DFT (PBEsol) run on AgCuSi in F4̄3m, no. 216 finished: B0 = 117 GPa